DFT results

Within PBEsol+D3(BJ), InGeP (space group P3m1) (-0.75% (0001) biaxial strain) is found to have a strain energy per atom of 1.326 meV/atom and an average in-plane stress (σ_xx + σ_yy)/2 (tensile > 0) of -1.151 GPa.
VIr3Ga2 (space group P4/mmm) (at a pressure of 5 GPa) was studied in r2SCAN+SOC, where its calculated energy band gap equals 0.0 eV.
Within GGA-PBEsol, CaMgLa2O5 (space group Immm) (remark: without LO-TO splitting) is found to have a top zone-centre optical mode of 795 1/cm.
Hf3Ga2 (space group P4/mbm) (+2% biaxial strain in the (001) plane) was studied in mBEEF (remark: doubtful), where its strain energy per atom equals 4.404 meV/atom.